First-principles data

crystal & symmetry & system & functional & density of states within about 0.4 eV of the Fermi level [states/eV per atom] \\
\hline
Hf$_2$ZrTi$_3$N$_6$ & Cm & point defect Bi$_{\mathrm{Ti}}$ (site 3 of 3), 11.1% Bi & DFT (r2SCAN) & 0.347 \\
AgAuIn$_2$Te$_8$ & P-1 & - & OFR2 & 0.421 \\